First-principles data

Ta2CoIrGe2 in Pmc21
functional: OFR2
remark: doubtful: it includes the strain energy of another functional's geometry
energy of mixing from TaCoGe and TaIrGe in the Pnma structure: -1.844 meV/atom